Calculated properties

- calcium silicon nitride (space group I4̄2d, tetragonal): r2SCAN+rVV10 formation enthalpy -1.49 eV atom⁻¹